* ordered AlSe0.5S0.5 (P-6m2): PBE+D3 directional harmonic mean hole mass ⟨1/mh*⟩⁻¹ 0.504 mₑ
* CaMgNH (I41md), -0.75% biaxial strain in the (100) plane: PBE unit-cell edge length c 10.04 angstrom, calculated density 2.455 g cm⁻³, mean distance to the closest neighbouring atom 2.212 angstrom, minimum first-shell distance around Ca 2.304 angstrom, longest Ca bond length in the first coordination shell 2.659 angstrom, out-of-plane strain ε⊥ for the (100) orientation 0.345 %
* V3ReS8 (P-6m2), at 1.5 GPa: PBE+D3(BJ) magnetic moment per atom 0.15 Bohr magnetons per atom
* Ba3CaMg2B3O9F3 (R3): SevenNet-0 (machine-learned potential) Hill shear modulus 24.00 GPa, modulus of elasticity (Hill average) 64.93 GPa, elastic tensor component C11 104.4 GPa, elastic tensor component C12 68.77 GPa, elastic tensor component C13 47.31 GPa, elastic tensor component C33 126.6 GPa